crystal & symmetry & case & theory & volume [Å³/atom] \\
\hline
Ni2PtAg3Bi6 & R-3, #148 & biaxially strained by -0.5% in the (0001) plane & r2SCAN & 23.2 \\